{"compound": "Sn2HgBi2", "space_group": "P4/mbm", "system": "(100) surface, 12.9 Å film", "method": "DFT-PBEsol", "D(E) averaged from about 0.2 eV below to about 0.2 eV above E_F [states/eV per atom]": 0.357}
{"compound": "(101)-oriented La2Ni2Ag surface", "space_group": "P4/mbm", "system": "11.8 Å film", "method": "DFT-HSE06", "E_vac − E_F [eV]": 2.70}
{"compound": "(100)-oriented NiAgCu2 surface", "space_group": "I4/mmm", "system": "9.3 Å film", "method": "TM", "D(E) averaged from about 0.2 eV below to about 0.2 eV above E_F [states/eV per atom]": 0.565}
{"compound": "(110)-oriented Y2PdGa surface", "space_group": "P4/mmm", "system": "4.9 Å film", "method": "DFT-r2SCAN", "surface energy γ [J/m2]": 1.14}